Computed values

With LDA, we obtain for MgSiN2 [P-6m2] a density of states N(E) averaged over approximately EF ± 0.2 eV of 0.600 states/eV per atom and a mean Fermi velocity ⟨vF⟩ of 2.126 10⁵ m/s.